HISS gives O on N's site with added H near the interface of Al2SiO5 on GaN(0001) (d = 4.1 Å into GaN, interface 1: Ga-polar GaN(0001)/Al2SiO5) (remark: one site in one model; its depth differs with its charge; the same calculation in HSE06 missed its lab check) an E(+2/0) − EV, with EV of GaN of 2.91 eV.
r2SCAN+rVV10 predicts that the reaction Se-Se + HF → Se-F + H-Se of one molecule with one Se-Se bond in As2Se3 in the amorphous state (at one 2.35 Å bond picked for a low transition state, with the attacked Se bonded to 1 Se and 1 As, and the leaving Se to 1 Se and 1 As at an angle of 92° to the bond, before the molecule comes) (remark: a learned potential made the glass) has a net Bader charge of the selenium atom under attack of -0.16 e and a Bader charge q(Se) of the leaving atom of -0.16 e.
PBEsol gives interstitial Al at the 1/2⟨110⟩ 60° dislocation in Al (Fm-3m) (Burgers vector 1/2⟨110⟩, line along ⟨110⟩, glide plane (111), one defect per 8.5 Å of line) a distance of the lowest-energy site from the dislocation core centre of 1.7 Å and an excess Voronoi volume of the lowest-energy site, evaluated in the undecorated dislocation core of 3.6 %.
r2SCAN + T-matrix and Boltzmann transport gives a Re_Ga center in wurtzite gallium(III) nitride (P6_3mc, hexagonal) (defect conc. 1E20/cm3, q = +2, 2 unpaired e⁻, excl. free-carrier scattering) (remark: this method missed its lab check on dopants that give free carriers; leaves out scattering by the defect's spin or reorientation) a ⟨τph-def⁻¹⟩ at 1 THz (mass difference only) of 0.14 ns⁻¹, a ⟨τph-def⁻¹⟩ at 1.5 THz (mass difference only) of 0.91 ns⁻¹, a ⟨τph-def⁻¹⟩ at 2 THz (mass difference only) of 4.1 ns⁻¹, a ⟨τph-def⁻¹⟩ at 3 THz (mass difference only) of 79 ns⁻¹, a ⟨τph-def⁻¹⟩ at 4 THz (mass difference only) of 80 ns⁻¹ and a ⟨τph-def⁻¹⟩ at 6 THz (mass difference only) of 32 ns⁻¹.
G0W0 from r2SCAN + r2SCAN relaxation energies predicts that an As_i center in tetragonal ordered In0.5Al0.5P (P-4m2, tetragonal) (remark: a lower state may be missing; not converged with the cell's size; not checked against measurements) has a (+/0) charge transition level above the VBM of 1.21 eV and a (0/−) charge transition level above the VBM of 1.71 eV.
LAK on r2SCAN geometries gives an O atom (bonded to 1 Ga and 3 Zn; 3.18 Å from the defect) at an O vacancy (charge 0; the missing O was bonded to 1 Ga and 2 Zn; nearest metals Ga at 1.5 Å, Zn at 1.5 Å, Zn at 2.1 Å, Ga at 3.2 Å and Zn at 3.4 Å) in amorphous gallium zinc oxide with an atomic Ga:Zn ratio of 1:2 (remark: such values missed their lab check; a learned potential made the glass) a ¹⁷O C_Q of -3.45 MHz.
r2SCAN+rVV10 predicts that a slab model of the orthorhombic Pca21 HfO2 (111) surface (free-standing, 6 cation layers) (polar axis ∥ c, per 1×2 cell (90 Å²): 2 adsorbed OH⁻ (+P face), 2 adsorbed H⁺ (−P face), 1 Si_Hf (outermost cation layer, +P face)) (remark: not checked against measurements; sensitive to the arrangement of H; the k-mesh can miss a band edge) has an ionization energy I at the face with positive polarization charge of 6.88 eV, an ionisation energy at the polarisation's negative face of 6.30 eV, an E_vac − E_CBM at the positive polar face of 2.49 eV, an electron affinity (negative polarization face) of 1.91 eV and a calculated band gap Eg (counting any surface states) of 4.4 eV.
HISS + transition-state theory with r2SCAN prefactors predicts that interstitial H in amorphous In-Ga-O with an In/Ga atomic ratio of 1/1 (180-atom supercell, sample 8) (remark: a learned potential made the glass; the activation energy is too high, to judge by measurements) has a base-10 logarithm of the diffusivity prefactor D0 in cm²/s in the +1 charge state, 100–400 °C of -0.6.
HSE06 on r2SCAN geometries gives a recoiling Sb atom in Sb2Te3 (tetradymite structure, bonded to 6 Te, 140-atom cell at 0 K, at r2SCAN+rVV10's lattice, kicked along [-0.38 -0.62 1 0.15], 31° from pointing at a bonded neighbour, on a line that passes 1.5 Å from the Te atom 2.6 Å ahead, one trajectory after a recoil of 7.57 eV) (remark: not checked against measurements) a total formation energy of the relaxed residual defects of 0.97 eV.
transition-state theory on rev-vdW-DF2//r2SCAN+rVV10 gives the etch step (*N)2(*NH)Si(SH) + HCl(g) → (*N)2(*NH)SiCl + H2S(g) (HCl replacing SH) on (0001) surface of β-Si3N4 terminated by NH2 (6.0 nm⁻²) and NH (6.0 nm⁻²) (cell area 1.50 nm²) (remark: r2SCAN+rVV10 missed its lab check on barriers; a higher saddle may lie on the way; a lower path may exist; the saddle may be that of another motion) a decadic logarithm of the barrier-crossing frequency per vacant site in s⁻¹ from the gas at 1 Torr and 250 °C of -7.7 and a decadic logarithm of the barrier-crossing frequency per vacant site in s⁻¹ from the gas at 1 Torr and 600 °C of -3.1.
PBEsol ΔSCF on HSE06 geometries predicts that an O atom (bonded to 2 Si at 1.72 to 1.75 Å and 1 Al at 1.99 Å; 5.5 Å from the defect's centre; 0.1 Å into the amorphous Al2O3 from the interface) at interstitial H (charge +1; 1.5 Å into the amorphous Al2O3 from the interface) in a stack of Al2O3 film on the Si(001) substrate (remark: atoms' shifts narrowly missed their lab check; one small model of the interface) has an O 1s core-level shift relative to the same atom in the defect-free structure of 0.27 eV, a contribution of initial-state effects to the oxygen 1s XPS shift compared with the same atom without the defect of 0.27 eV and an O 1s ΔBE, final-state part (with defect minus without, same atom) of 0.00 eV.
HSE06 ΔSCF on r2SCAN+rVV10 geometries predicts that a C atom (bonded to H, C and N; 2.9 Å above the adsorbate-free surface's top heavy atom) of intact adsorbed imidazole on monoclinic ZrO2(-111) hydroxylated to 4.5 bridged OH groups/nm² (adsorbate coverage of 0.75 per nm²) (remark: its lab check passed, but had no case like this) has an EB(C 1s) (adsorbate-free surface E_vac = 0, calibrated to one experimental line) of 291.13 eV.
vdW-DF2 predicts that an otherwise bare ZrN(100) surface with adsorbed acetylacetone enol (molecular adsorption, coverage 0.73 nm⁻²) (remark: the same calculation in r2SCAN+rVV10 missed its lab check) has an E_slab+ads − E_slab − E_ads,free of -2.65 eV.
harmonic transition-state theory on optB88-vdW//rev-vdW-DF2 predicts that the SiH3Cl* → SiH2Cl* + H* elementary reaction on Si-terminated IrSi ((011) facet, axes b < a < c) with an F precoverage of 10.2 per nm² (supercell area of 1.57 nm²) (remark: the same calculation in rev-vdW-DF2 missed its lab check on clean surfaces' barriers; the layer has a lower arrangement that the search missed; the saddle has no imaginary mode on a rigid slab; the surface itself rearranges; counts from the reactant's rearranged layer; the top may be too high, as its layer is in a higher form than the reactant's; the search may have missed a lower arrangement of the layer; may include a further rebuilding of the surface; any barrier to entering the layer is left out; DFT didn't follow the whole path; may be too fast, as any rise to the separated fragments isn't counted) has a log10 of the reactive uptake coefficient at 300 °C, excluding site blocking by the layer of -2.7.
HSE06 ΔSCF on r2SCAN geometries predicts that an O atom (neighbours In at 2.07 Å (which has 5 O), In at 2.08 Å (6 O), In at 2.14 Å (6 O), Zn at 2.20 Å (5 O)) in amorphous indium zinc oxide with an atomic In:Zn ratio of 2:1 (pristine structure from quench run 8) (remark: not checked against measurements; a learned potential made the glass) has an O 1s XPS binding energy shift vs. the mean over O atoms in the defect-free film of -0.56 eV.
r2SCAN predicts that Pt on B's site in zinc-blende BP (F-43m) has a shortest Pt–P bond length, q = -1 of 2.18 Å and a Pt dopant offset from the lattice site at q = -1 of 0.18 Å.